Computed values

Compound  Functional  Remark  Activation barrier from the adsorbed reactant [eV]
elementary step CCCHCHCO* + * → CHCHCC* + CO* on Rh(100)  optB88-vdW//rev-vdW-DF2  the same calculation in rev-vdW-DF2 missed its lab check  0.56